Computed values

[LDA] Ti6InSn (P21/m), 2 + 2 superlattice (remark: doubtful: it includes the strain energy of another functional's geometry): ΔHf = -0.24 eV atom⁻¹
[RPA@PBEsol] Fe2CoPt (I4/mmm, no. 139) (remark: doubtful: it includes the strain energy of another functional's geometry): ΔHf = -0.15 eV atom⁻¹
[HSE06] Mn2FeIr2CoGa2 (P-4m2, no. 115): highest spin moment of any atom = 3.998 Bohr magnetons
[AM05] L12 TaRh3: theoretical bandgap = 0.00 eV
[PBEsol] ScAgCdP2 (P3m1, no. 156): ΔHf = -0.54 eV atom⁻¹
[LDA] SnAt2, atomically thin sheet, two layers, turned 180°, At over Sn: IP = 5.47 eV
[PBEsol] CaMgGeSiN4 (I-4, no. 82), 1 + 1 superlattice (remark: doubtful): harmonic average of the effective mass of holes over crystal directions = 0.715 mₑ
[PBEsol] LaMnGa (P4/nmm, no. 129): total magnetic moment per atom = 0.82 μ_B/atom
[LDA+SOC] MoWFe2Pt4 (P4/mmm), 2 + 2 superlattice: DOS near EF (about ±0.4 eV) = 0.828 states/eV per atom, highest spin moment of any atom = 2.761 Bohr magnetons, maximum absolute site-resolved orbital moment m_orb = 0.070 Bohr magnetons
[HSE06] Li4SiGeTe6 (Pmm2, no. 25), 1 + 1 superlattice: V/N = 29.7 Å³ per atom
[PET-OMat-S (machine-learned potential)] BaSrNi6 (R-3m, no. 166), 1 + 1 superlattice: modulus of rigidity (Hill average) = 31.13 GPa, polycrystalline Young's modulus (Hill) = 81.29 GPa, elastic stiffness c11 = 175.8 GPa, elastic stiffness c12 = 58.53 GPa, elastic stiffness c13 = 21.04 GPa, elastic stiffness c33 = 106.3 GPa
[PET-MAD-S 1.6 (machine-learned potential)] IrRhGe2 (Pmc21), 1 + 1 superlattice: modulus of rigidity (Hill average) = 71.12 GPa, polycrystalline Young's modulus (Hill) = 184.4 GPa, max. Γ phonon freq. (computed cell) = 261.5 cm^-1, Voigt-Reuss-Hill Poisson ratio ν_VRH = 0.296, longitudinal wave speed cL in a polycrystal = 4.566 km/s, shear sound speed (polycrystalline) = 2.456 km/s